Computed values

Na2La3Fe3O12 (space group P1) | r²SCAN+U | magnetic moment per atom 0.6 μ_B/atom
orthorhombic Li2B2O3F2 (space group Ccc2, #37) | r2SCAN | magnetic moment per atom 0.0 μ_B/atom
Hf2Ga (space group I4/mcm) | PBE | magnetic moment per atom 0.0 μ_B/atom
trigonal RbAu3Se2 (space group P-3m1, #164) | PBE | magnetic moment per atom 0.0 μ_B/atom
GdIn3O6 (space group P-3m1) | r2SCAN | magnetic moment per atom 0.0 μ_B/atom
RbLiTeO4 (space group P21/m) | r²SCAN+rVV10 | magnetic moment per atom 0.0 μ_B/atom
monoclinic CoIBr (space group Cc, #9) | r2SCAN | magnetic moment per atom 0.0 μ_B/atom
tetragonal Pr2PdSb4 (space group P-4m2, #115) | PBEsol (remark: 4f moments left out) | magnetic moment per atom 0.0 μ_B/atom
YMnAl (space group Amm2) | r2SCAN | magnetic moment per atom 0.0 μ_B/atom
SrRu6As4 (space group P-6m2) | PBE | magnetic moment per atom 0.0 μ_B/atom
tetragonal Cs3AgI4 (space group P-421c, #114) | PBE | magnetic moment per atom 0.0 μ_B/atom
orthorhombic BaPbSi2O6 (space group Cmcm, #63) | r2SCAN | magnetic moment per atom 0.0 μ_B/atom
Mn2Fe2Ge (space group P4/nmm) | r2SCAN | magnetic moment per atom 0.0 μ_B/atom
rhombohedral Ce5AsTe2F8 (space group R3m, #160) | r²SCAN+U (remark: the magnetic order is undecided) | magnetic moment per atom 0.1 μ_B/atom
cubic potassium hexaiodotechnetate(IV) (space group Fm-3m, #225) | r²SCAN+rVV10 | magnetic moment per atom 0.0 μ_B/atom
NaClO4 (space group P-43m) | PBE0 | magnetic moment per atom 0.0 μ_B/atom